Simulation summary

trigonal Zr₃S₃Se₂Te (#156) was studied in rev-vdW-DF2, where its volume equals 24.4 Å³/atom. Within r2SCAN-L, tetragonal InAu₆Cr (#123) (alternating spin-up and spin-down (001) planes) (remark: doubtful: it includes the strain energy of another functional's geometry) is found to have an energy relative to the ferromagnetic start of -38.37 meV per Cr atom. monoclinic Pt₄Fe₂SeS₃ (#8) was studied in GGA-PBEsol, where its energy of formation equals -0.24 eV/atom. Within LDA, CsRbSnI6 (P4/nmm) is found to have an energy of formation of -1.27 eV/atom.